{"compound": "hydrogenated silicon nitride glass (SiN:H, H atomic fraction 20%) represented by Si44N62H26", "system": "reaction Si-H + NH3 → Si-NH2 + H2 of one molecule with one Si-H bond, at one 1.49 Å bond picked for a low product, with the attacked Si bonded to 1 H and 3 N, and the leaving H to 1 Si, with the molecule beside it, before it reacts", "method": "r²SCAN+rVV10", "remark": "the glass is a bond-switching model", "distance from the attacked Si to the leaving H [Å]": 1.49, "distance from the attacked Si to the molecule's N [Å]": 6.67, "distance from the molecule's N to the transferred H [Å]": 1.02, "distance from the leaving H to the transferred H [Å]": 5.48}
{"compound": "amorphous In-Ga-Zn oxide (In:Ga:Zn = 2:1:2)", "system": "O atom (neighbours Ga at 1.82 Å (which has 4 O), Ga at 1.85 Å (5 O), Zn at 2.10 Å (5 O); 3.34 Å from the defect) at an O vacancy holding one H (charge +1; as H on metal; the missing O was bonded to 2 In and 2 Zn; nearest metals In at 2.1 Å, In at 2.3 Å, Zn at 2.5 Å, Zn at 3.1 Å and In at 3.7 Å)", "method": "r²SCAN", "remark": "such values missed their lab check; a learned potential made the glass", "quadrupole coupling C_Q of ¹⁷O [MHz]": 3.86, "field-gradient asymmetry η": 0.29}